{"formula": "Sc2FeAl4Ge2(101)", "sg": "I4/mmm, No. 139", "case": "film thickness 7.8 Å", "xc": "GGA-PBEsol", "work function [eV]": 4.2}
{"formula": "BaSi4O9", "sg": "P-6c2", "case": "H substituting for O (3-fold site), 1 in 18", "xc": "DSH", "theoretical largest E_g near the Fermi energy [eV]": 5.878, "theoretical energy separation between the highest filled and lowest empty states [eV]": 2.114, "net spin magnetisation per cell [μ_B]": 1, "maximum site-projected spin moment [μ_B]": 0.075}
{"formula": "In3Ga2AlSb6", "sg": "P2", "case": "neutral In vacancy (site 1 of 2), 24-atom cell, from the pure elements", "xc": "r2SCAN+D3(BJ)", "defect formation energy [eV]": 2.7}
{"formula": "RbC(010)", "sg": "Pnma, No. 62", "case": "film thickness 11.7 Å", "xc": "r²SCAN", "ionization energy [eV]": 3.2}
{"formula": "Ir3Rh", "case": "(0001) film, about 11 Å thick, with Cu for the outermost Ir", "xc": "DFT-LDA", "electronic density of states near the Fermi level (within about 0.2 eV) [states/eV per atom]": 1.140}
{"formula": "TiGeO4(110)", "sg": "C2/m, No. 12", "case": "film thickness 10.5 Å", "xc": "HSE", "specific surface energy [J/m^2]": 0.6}
{"formula": "Pb3CdSn2S6", "sg": "P-1, No. 2", "xc": "GGA-PBEsol", "theoretical largest E_g near the Fermi energy [eV]": 0.210, "theoretical energy separation between the highest filled and lowest empty states [eV]": 0.210}
{"formula": "W2N3", "sg": "Cm", "case": "Mn substituting for W (site 1 of 3), 1 in 12", "xc": "GGA-PBEsol", "substitution energy [eV]": 1.5}
{"formula": "NbRu4CuAl4", "sg": "Amm2, No. 38", "xc": "MACE-MPA-0 (machine-learned potential)", "remark": "without LO-TO splitting", "top zone-centre optical mode [cm⁻¹]": 358}
{"formula": "In4AlP3Sb2", "sg": "I-4m2, No. 119", "case": "substitutional tellurium impurity at the antimony site, 1 of 6 replaced", "xc": "SCAN+rVV10", "remark": "doubtful: it includes the strain energy of another functional's geometry", "substitution energy [eV]": 0.4}
{"formula": "CaNiCu4", "sg": "P-6m2, No. 187", "case": "substitutional magnesium impurity at the calcium site, 16.7% Mg-doped", "xc": "DFT-LDA", "electronic density of states near the Fermi level (within about 0.4 eV) [states/eV per atom]": 0.373}
{"formula": "ZrTiPt2Si2", "sg": "Pmc21", "case": "(010) surface, 7.4 Å film", "xc": "GGA-PBEsol", "electronic density of states near the Fermi level (within about 0.2 eV) [states/eV per atom]": 0.835}